First-principles data

Formula, Space group, Functional, Formation energy per atom [eV per atom]
Ga₂Os, Fddd, r²SCAN, -0.20
ZnHgGe₂P₄, I4̄2m, HSE, -0.10
SnZnCs₂S₄, C2, r2SCAN+rVV10, -1.09
OsSbP, P2₁/c, r2SCAN+rVV10, -0.26